{"compound": "MoAuGeP3", "space_group": "R3m", "method": "derived from AFQMC on cohesion (with the RPA's size correction)", "electron correlation contribution to the cohesive energy [eV per atom]": 3.08}
{"compound": "MgMo2O7", "space_group": "C2", "method": "derived from AFQMC on cohesion (with the RPA's size correction)", "electron correlation contribution to the cohesive energy [eV per atom]": 3.01}
{"compound": "CsInO2", "space_group": "I-42d", "method": "derived from AFQMC on cohesion (with the RPA's size correction)", "electron correlation contribution to the cohesive energy [eV per atom]": 1.83}
{"compound": "Ga2Mg2CaN4", "space_group": "Cm", "method": "derived from AFQMC on cohesion (with the RPA's size correction)", "electron correlation contribution to the cohesive energy [eV per atom]": 1.91}